## AlSb (F-43m), +2.25% shear strain between [110] and [001]
HSE06 results
lowest optical phonon at the zone centre (negative if imaginary): 316.6 cm⁻¹

## SrPtAl (P-62m)
HSE06 results
lowest optical phonon at the zone centre (negative if imaginary): 45.63 cm⁻¹